{"compound": "Si(100)-(2×1), with one H on each dimer atom", "system": "reaction Si-H* + Ru(dmbd)(CO)3 → Si-Ru(CO)3(dmbd·H)* (Ru(dmbd)(CO)3 = tricarbonyl(2,3-dimethylbutadiene)ruthenium), 1.18 nm² cell, gas at 10 Pa", "method": "transition-state theory on ωB97M-V//r2SCAN+rVV10", "remark": "r2SCAN+rVV10 missed its lab check on sticking probabilities; the saddle may be that of another motion", "Arrhenius activation energy of the reaction from the adsorbed state (250 °C) [eV]": 1.56, "log10 of the rate constant of the reaction from the adsorbed state in s⁻¹ (250 °C)": -2.6, "log10 of the reverse rate constant in s⁻¹ (250 °C)": 0.0, "log10 of the forward rate per site in s⁻¹, ignoring the reverse reaction (250 °C)": -10.8}
{"compound": "bare Mo(110) slab", "system": "reaction IMe → C5H7N2* + H* (by C-H scission; IMe = 1,3-dimethylimidazol-2-ylidene), supercell area 1.12 nm², p_gas = 10 Pa", "method": "transition-state theory on r2SCAN+rVV10", "remark": "this method missed its lab check on sticking probabilities", "Arrhenius activation energy of the reaction from the adsorbed state (250 °C) [eV]": 0.81, "log10 of the prefactor of the reaction from the adsorbed state in s⁻¹ (250 °C)": 12.8, "log10 of the rate constant of the reaction from the adsorbed state in s⁻¹ (250 °C)": 5.0, "log10 of the reverse rate constant in s⁻¹ (250 °C)": -0.1, "log10 of the reaction probability per collision (250 °C)": 0.0}
{"compound": "amorphous Si3N4 with 4.3 NH2 and 4.3 NH per 100 Å² of surface", "system": "reaction N-H* + Ru(EtCp)(dmpd) → N-Ru(EtCp)* + Hdmpd (Ru(EtCp)(dmpd) = (2,4-dimethylpentadienyl)(ethylcyclopentadienyl)ruthenium) at a full inhibitor layer of acetylacetone (enol) (bound by Hacac + NH2* → C5H7O2* + NH3; 3.4 per nm²), supercell area 1.16 nm², p_gas = 10 Pa", "method": "transition-state theory on HSE06-D3(BJ)//r2SCAN+rVV10", "remark": "not checked against measurements; from a constrained structure, not a true saddle; its edge-sharing tetrahedra may be unusually reactive; one patch of a glass that a learned potential made; other bonds change too; the slab has a lower form; with estimated vibrations", "Arrhenius activation energy of the reaction from the adsorbed state (250 °C) [eV]": 6.48, "log10 of the rate constant of the reaction from the adsorbed state in s⁻¹ (250 °C)": -48.2, "log10 of the reaction probability per collision (250 °C)": -60.9}
{"compound": "bare Ru(0001) slab", "system": "reaction C4H10O3P* + H2 → BuPO3H2 + H* at a full inhibitor layer of butylphosphonic acid (bound by BuPO3H2 → PC4H10O3* + ½ H2; 5.7 per nm²), supercell area 1.57 nm², p_gas = 10 Pa", "method": "transition-state theory on rev-vdW-DF2//r2SCAN+rVV10", "remark": "r2SCAN+rVV10 missed its lab check on layers' densities and losses; includes a rearrangement of the surface", "Arrhenius activation energy of the reaction from the adsorbed state (250 °C) [eV]": 0.85, "log10 of the rate constant of the reaction from the adsorbed state in s⁻¹ (250 °C)": 4.0}
{"compound": "amorphous SiO2 surface with an OH density of 4.1 nm⁻²", "system": "reaction O-H* + MoO2Br2 → O-MoO2Br* + HBr at a full inhibitor layer of bis(dimethylamino)dimethylsilane (bound by SiMe2(NMe2)2 + H* → SiC4H12N* + C2H7N; 2.1 per nm²), supercell area 1.45 nm², p_gas = 10 Pa", "method": "transition-state theory on HSE06-D3(BJ)//r2SCAN+rVV10", "remark": "not checked against measurements; an unconfirmed saddle; one patch of a glass that a learned potential made; the slab has a lower form; with estimated vibrations", "Arrhenius activation energy of the reaction from the adsorbed state (400 °C) [eV]": 0.82, "log10 of the rate constant of the reaction from the adsorbed state in s⁻¹ (400 °C)": 7.1, "log10 of the reverse rate constant in s⁻¹ (400 °C)": 10.8, "log10 of the reaction probability per collision (400 °C)": -5.1}
{"compound": "bare W(110) slab", "system": "reaction Mo(CO)6 → Mo(CO)5* + CO* at a full inhibitor layer of 3-hexyne (bound by hexyne → C6H9* + ½ H2; 3.4 per nm²), supercell area 1.48 nm², p_gas = 10 Pa", "method": "transition-state theory on rev-vdW-DF2//r2SCAN+rVV10", "remark": "not checked against measurements; a structure isn't fully relaxed; from a constrained structure, not a true saddle; with estimated vibrations", "Arrhenius activation energy of the reaction from the adsorbed state (250 °C) [eV]": 2.34, "log10 of the rate constant of the reaction from the adsorbed state in s⁻¹ (250 °C)": -12.6, "log10 of the forward rate per site in s⁻¹, ignoring the reverse reaction (250 °C)": -22.5}
{"compound": "TiN(100) (clean surface)", "system": "reaction Ru(EtCp)2 → C14H17Ru* + H* (by C-H scission, on the surface's metal atoms; Ru(EtCp)2 = bis(ethylcyclopentadienyl)ruthenium) at a full inhibitor layer of pivalic acid (bound by tBuCOOH → C5H9O2* + ½ H2; 3.9 per nm²), supercell area 1.78 nm², p_gas = 10 Pa", "method": "transition-state theory on r2SCAN+rVV10", "remark": "not checked against measurements; from a constrained structure, not a true saddle; its electronic state is in doubt; the reference layer relaxed to a lower form; with estimated vibrations", "Arrhenius activation energy of the reaction from the adsorbed state (250 °C) [eV]": 2.90, "log10 of the prefactor of the reaction from the adsorbed state in s⁻¹ (250 °C)": 13.5, "log10 of the rate constant of the reaction from the adsorbed state in s⁻¹ (250 °C)": -14.4}
{"compound": "amorphous MoO3 with an OH density of 4.1 nm⁻², as a model of native Mo oxide", "system": "reaction O-H* + MoCl5 → O-MoCl4* + HCl at a full inhibitor layer of butanethiol (bound by BuSH + OH* → C4H9S* + H2O; 4.1 per nm²), less one molecule per cell,, supercell area 1.46 nm², p_gas = 10 Pa", "method": "transition-state theory on HSE06-D3(BJ)//r2SCAN+rVV10", "remark": "not checked against measurements; from a constrained structure, not a true saddle; one patch of a glass that a learned potential made; the products lie above the transition state; with estimated vibrations", "Arrhenius activation energy of the reaction from the adsorbed state (400 °C) [eV]": 1.14, "log10 of the rate constant of the reaction from the adsorbed state in s⁻¹ (400 °C)": 5.1, "log10 of the reaction probability per collision (400 °C)": -4.9}
{"compound": "bare Co(0001) slab", "system": "reaction Ru(tmm)(CO)3 → C7H5O3Ru* + H* (by C-H scission; Ru(tmm)(CO)3 = tricarbonyl(trimethylenemethane)ruthenium) at a full inhibitor layer of ethanol (bound by EtOH → C2H5O* + ½ H2; 5.4 per nm²), supercell area 1.47 nm², p_gas = 10 Pa", "method": "transition-state theory on r2SCAN+rVV10", "remark": "not checked against measurements; an unconfirmed saddle; the inhibitors move aside, over an unknown barrier; with estimated vibrations", "Arrhenius activation energy of the reaction from the adsorbed state (250 °C) [eV]": 1.20, "log10 of the prefactor of the reaction from the adsorbed state in s⁻¹ (250 °C)": 12.2, "log10 of the rate constant of the reaction from the adsorbed state in s⁻¹ (250 °C)": 0.7, "log10 of the reverse rate constant in s⁻¹ (250 °C)": 11.7, "log10 of the reaction probability per collision (250 °C)": -14.2}
{"compound": "OH-terminated 4H-SiC(0001) (one OH per surface Si atom)", "system": "reaction Ru(tmm)(CO)3 → Ru(tmm)(CO)2* + CO (Ru(tmm)(CO)3 = tricarbonyl(trimethylenemethane)ruthenium), supercell area 0.98 nm², p_gas = 10 Pa", "method": "transition-state theory on HSE06-D3(BJ)//r2SCAN+rVV10", "remark": "r2SCAN+rVV10 missed its lab check on sticking probabilities; a higher saddle may lie on the way; on the hexagonally stacked one of this polytype's two terraces", "Arrhenius activation energy of the reaction from the adsorbed state (250 °C) [eV]": 1.81, "log10 of the rate constant of the reaction from the adsorbed state in s⁻¹ (250 °C)": -4.2, "log10 of the reaction probability per collision (250 °C)": -17.4}
{"compound": "amorphous HfO2 surface with an OH density of 6.7 nm⁻²", "system": "reaction O-H* + MoO2Cl2 → O-MoO2Cl* + HCl, supercell area 1.19 nm², p_gas = 10 Pa", "method": "transition-state theory on optB88-vdW//r2SCAN+rVV10", "remark": "r2SCAN+rVV10 missed its lab check on sticking probabilities; a lower path may exist; one patch of a glass that a learned potential made; with estimated vibrations", "Arrhenius activation energy of the reaction from the adsorbed state (250 °C) [eV]": 0.66, "log10 of the rate constant of the reaction from the adsorbed state in s⁻¹ (250 °C)": 7.0, "log10 of the reverse rate constant in s⁻¹ (250 °C)": 11.8, "log10 of the reaction probability per collision (250 °C)": 0.0}
{"compound": "bare Cu(111) slab", "system": "reaction HfCp2Cl2 → Hf(C5H5)2Cl* + Cl* (HfCp2Cl2 = dichlorobis(cyclopentadienyl)hafnium) at a full inhibitor layer of butanethiol (bound by BuSH → C4H9S* + ½ H2; 6.1 per nm²), less one molecule per cell,, supercell area 1.48 nm², p_gas = 10 Pa", "method": "transition-state theory on r2SCAN+rVV10", "remark": "not checked against measurements; a surface atom is drawn up, over an unknown barrier; an unconfirmed saddle; its electronic state is in doubt; the inhibitors move aside, over an unknown barrier; with estimated vibrations", "Arrhenius activation energy of the reaction from the adsorbed state (250 °C) [eV]": 2.46, "log10 of the prefactor of the reaction from the adsorbed state in s⁻¹ (250 °C)": 12.6, "log10 of the rate constant of the reaction from the adsorbed state in s⁻¹ (250 °C)": -11.1, "log10 of the forward rate per site in s⁻¹, ignoring the reverse reaction (250 °C)": -19.7}